Q: What does HSEsol give for CaAg2Te2 (P-3m1)?
A: The magnetic moment is 0.00 μB/atom.

Task: estimate the r2SCAN+rVV10 result for K4Ag2Se (I-42d, no. 122).
Answer: magnetic moment 0.00 μB/atom